First-principles data

Calculations on strontium indium oxide (Sr₃InO) (space group Pm3̄m) with vdW-DF2 (remark: doubtful: the average over energy may be far from the value at the Fermi level itself, and can even change the other way) yield a density of states within about 0.4 eV of the Fermi energy of 0.697 states/eV per atom.
With BEEF-vdW, we obtain for the Sb_V defect in vanadium molybdenum nitride (VMoN₂) (space group P6̄m2) (1 in 9) a density of states within about 0.4 eV of the Fermi energy of 0.493 states/eV per atom.
Calculations on the Cu_Rh defect (site 2 of 2) in La-Rh-Ag compound La₈Rh₅Ag (space group I4̄) (1 in 10) with HSE yield a density of states within about 0.4 eV of the Fermi energy of 0.571 states/eV per atom.
Calculations on gold tin antimonide (AuSnSb₂) (space group I4̄2d) with HSE yield a density of states within about 0.4 eV of the Fermi energy of 0.401 states/eV per atom.
With HSE, we obtain for a neutral H interstitial in VRuCoSi3 (space group R3m) (24-atom cell) a density of states within about 0.4 eV of the Fermi energy of 0.349 states/eV per atom.
Calculations on the Oᵢ (q = 0) defect in Ge₃Si₇C₂ (space group P3m1) (36-atom cell) with r²SCAN (remark: doubtful: the cells may differ in a second way, such as a distortion that only some of them made, so their differences needn't come from the stated change) yield a density of states within about 0.4 eV of the Fermi energy of 0.081 states/eV per atom.
Calculations on the Co_Sb defect (site 3 of 3) in hexagonal Sb₂Te (space group P3̄m1) (1 in 24) with LDA yield a density of states within about 0.4 eV of the Fermi energy of 0.349 states/eV per atom.
With GGA-PBEsol, we obtain for TiSn₃S₇Te (space group P3m1) a density of states within about 0.4 eV of the Fermi energy of 0.304 states/eV per atom.
With HSE, we obtain for TaNb2Rh3 (space group P4/mmm) a density of states within about 0.4 eV of the Fermi energy of 0.663 states/eV per atom.
Calculations on the Zn_Nb defect (12-fold site) in niobium boride (Nb₃B₂) (space group P4/mbm) (1 in 18) with r2SCAN+SOC yield a density of states within about 0.4 eV of the Fermi energy of 0.314 states/eV per atom.
With r²SCAN, we obtain for the W_V defect in Ta₅VCN₅ (space group P3m1) (1 in 4) a density of states within about 0.4 eV of the Fermi energy of 0.222 states/eV per atom.
Calculations on the Ru_Fe defect in Ti-Fe-Ir compound Ti₂FeIr (space group Fm3̄m) (1 in 8) with r²SCAN yield a density of states within about 0.4 eV of the Fermi energy of 0.498 states/eV per atom, a spin polarization ratio near the Fermi energy of 40.57 %, a M_tot per cell of 6.761 μ_B and a largest single-site spin moment (m_max) of 2.008 μ_B.
With HISS, we obtain for the Vac_Ag (q = 0) defect (site 3 of 3) in Ca-Ag-Zn-Ga compound Ca₂Ag₄ZnGa₃ (space group P4̄m2) (30-atom cell) a density of states within about 0.4 eV of the Fermi energy of 0.378 states/eV per atom.
With mTASK, we obtain for the P_Se defect in Se (space group Pm3̄m) (1 in 32) a density of states within about 0.4 eV of the Fermi energy of 0.468 states/eV per atom.
Calculations on the Ga_Si defect in yttrium rhodium silicide (YRh₄Si₂) (space group P4₂/mnm) (1 in 8) with HISS yield a density of states within about 0.4 eV of the Fermi energy of 0.397 states/eV per atom.
Calculations on scandium telluride (Sc₅Te₂) (space group Cmcm) with HSE yield a density of states within about 0.4 eV of the Fermi energy of 0.768 states/eV per atom.
With r²SCAN, we obtain for Pd₃Tl₂SeS (space group R3m) a density of states within about 0.4 eV of the Fermi energy of 0.522 states/eV per atom, a polycrystalline shear modulus in the Voigt-Reuss-Hill approximation of 16.01 GPa, a Hill Young's modulus EH of 43.95 GPa, a Pd₃Tl₂Se₂–Pd₃Tl₂S₂ mixing energy (R3̄m endmembers as reference) of 1.360 meV/atom, a Hill-averaged Poisson ratio of 0.373 and an aggregate compressional wave velocity VP of 2.866 km/s.
With optB88-vdW, we obtain for the Ru-Pt-Ag-Cu compound Ru₅PtAg₄Cu₄ (space group P1̄) a density of states within about 0.4 eV of the Fermi energy of 0.864 states/eV per atom.
Calculations on the Hf_Ta defect in Ta-W-Cr compound TaWCr₂ (space group P4/mmm) (25% Hf) with GGA-PBEsol yield a density of states within about 0.4 eV of the Fermi energy of 0.723 states/eV per atom.
Calculations on the Cd_Ga defect in Ca-Ag-Ga compound Ca₃Ag₃Ga (space group P1̄) (1 in 4) with HSE yield a density of states within about 0.4 eV of the Fermi energy of 0.478 states/eV per atom.
Calculations on the Mg-Ir-Cu compound Mg₃IrCu₂ (space group P3̄m1) with LDA yield a density of states within about 0.4 eV of the Fermi energy of 0.317 states/eV per atom.
Calculations on the Vac_Au (q = 0) defect (site 5 of 5) in Pt-Au compound PtAu₁₅ (space group P6̄m2) (32-atom cell) with BEEF-vdW yield a density of states within about 0.4 eV of the Fermi energy of 0.324 states/eV per atom.
With HSE, we obtain for a neutral Cu-on-Al antisite in HfCuGaAl (space group Pmmm) (32-atom cell) a density of states within about 0.4 eV of the Fermi energy of 0.288 states/eV per atom.
With BEEF-vdW, we obtain for the Vac_Zn (q = 0) defect (site 1 of 2) in HfTiIr₂Co₂Zn₂ (space group P4̄m2) (32-atom cell) (remark: doubtful: the average over energy may be far from the value at the Fermi level itself, and can even change the other way) a density of states within about 0.4 eV of the Fermi energy of 0.483 states/eV per atom.
Calculations on tungsten rhenium oxide (W₂ReO₉) (space group Cmmm) with r²SCAN yield a density of states within about 0.4 eV of the Fermi energy of 0.152 states/eV per atom.
Calculations on the Cu_Pt defect in Zr-Pt-Ag compound Zr₄PtAg (space group P4/mmm) (1 in 4) with HSE yield a density of states within about 0.4 eV of the Fermi energy of 0.501 states/eV per atom.
Calculations on the Cᵢ (q = 0) defect in Pt-Cu-Zn compound PtCu₃Zn₄ (space group Pmma) (32-atom cell) with optB88-vdW yield a density of states within about 0.4 eV of the Fermi energy of 0.272 states/eV per atom.
With r²SCAN, we obtain for the Ba_La defect in lanthanum palladium copper arsenide (La₂PdCu₃As₄) (space group P4̄m2) (1 in 8) a density of states within about 0.4 eV of the Fermi energy of 0.329 states/eV per atom.
Calculations on Mg substituting for Zn (next to 2 Pd and 10 Zn) in PdZn8 (space group I4/mmm) (1 in 24) with WC yield a density of states within about 0.4 eV of the Fermi energy of 0.267 states/eV per atom.
Calculations on the Ni_Ru defect in marcasite-type RuN₂ (1 in 8) with HSE yield a density of states within about 0.4 eV of the Fermi energy of 0.187 states/eV per atom.
With r2SCAN+SOC, we obtain for a neutral N interstitial in Ba2Sr2Pd (space group P4/mmm) (30-atom cell) a density of states within about 0.4 eV of the Fermi energy of 0.745 states/eV per atom.
Calculations on the Fe-Co-Ga compound FeCo₂Ga (space group Fm3̄m) with r2SCAN-L yield a density of states within about 0.4 eV of the Fermi energy of 0.367 states/eV per atom, a spin polarization ratio near the Fermi energy of 13.02 % and a largest single-site spin moment (m_max) of 2.785 μ_B.